First-principles data

compound; system; functional; result
Sr2IrO3; film with its surfaces parallel to the (100) planes, roughly 7 angstroms thick, using the ordered phase's crystallographic axes, outermost iridium atoms replaced by rhodium; optB88-vdW; total magnetic moment per atom 0.00 Bohr magnetons per atom
lacunar spinel V4GeSe8 (001); 15.1 Å thin film; GGA-PBEsol; "DOS within ~0.2 eV of EF 0.469 states/eV per atom; spin polarization P close to the Fermi level -16.12 %; max. atomic spin moment ms 1.054 μB"